First-principles data

## WSe4At [P-1]
r2SCAN+rVV10 results
atomic volume: 28.3 Å3/atom

## Rb3KAu2Bi2 intermetallic [Pm]
r2SCAN+rVV10 results
n-type DOS effective mass: 0.35 m₀
effective conduction band density of states (300 K): 5.2e+18 cm^-3
energy separation to the next conduction band: 0.14 eV
hole effective mass: 2.0 m₀
hole density-of-states effective mass: 3.8 m₀
Nv at 300 K: 1.9e+20 cm^-3